First-principles data

Cu3InY2 (No. 99) | PBEsol | elastic constant C33: 134.0 GPa | elastic constant C44: 42.23 GPa | Drude plasma energy (mean over directions): 4.010 eV | Drude plasma energy (in the basal plane): 4.474 eV | Drude plasma energy (along c): 2.863 eV | resistivity times mean free path, ρλ (mean over directions): 14.55 10⁻¹⁶ Ω m²
Zn3PdRh2 (No. 123) | PBEsol | elastic constant C33: 254.9 GPa | elastic constant C44: 107.6 GPa | Poisson's ratio (Hill average): 0.319 | longitudinal speed of sound in a polycrystal: 5.258 km/s | transverse speed of sound in a polycrystal: 2.714 km/s | elastic Debye temperature: 381.8 K